Computed values

## AlNb3O8 (aluminum niobium oxide) in P-4m2
r2SCAN results
energy of formation: -2.83 eV/atom

## HfVO3 (hafnium vanadium oxide) in Pnma
r²SCAN+U results
density: 8.28 g/cm³
energy above competing phases: 115 meV/atom

## chromium diboride in P63/mmc
r2SCAN results
energy of formation: -0.18 eV/atom
lab value: CrB2 (C32, hexagonal, P6/mmm): formation enthalpy = -31 kcal/mol, or -0.448 eV/atom

## TlNbSe3 (thallium niobium selenide) in P212121
r²SCAN+rVV10 results
shear modulus: 18 GPa
Young's modulus: 46.1 GPa

## Cd3Sn in Pm-3m
r²SCAN+rVV10 results
plasma frequency along a: 9.49 eV
plasma frequency along b: 9.49 eV
plasma frequency along c: 9.49 eV
highest plasma frequency of any direction: 9.49 eV

## BaAgP3 (barium silver phosphide) in P212121
r2SCAN results
energy of formation: -0.59 eV/atom

## ScAs2S2 in R-3m
rev-vdW-DF2 results
volume: 20.7 Å³/atom

## Co2TeO6 in P42/mnm
r2SCAN results
net moment: 0.00 μB/atom

## Li2Ca3Ge2Te4Se2 in R-3m
r²SCAN+rVV10 results
static permittivity: 42.2

## Cs3YBiSb (cesium yttrium bismuth antimonide) in Pmmm
r2SCAN results
energy of formation: -0.48 eV/atom

## indium(II) telluride in R3m
r²SCAN+rVV10 results
theoretical Kane energy of the transition across the least direct gap: 3.06 eV

## Mg2BC in R3m
PBEsol results
resistivity at 300 K of a square wire 8 nm wide: 16.0 μΩ cm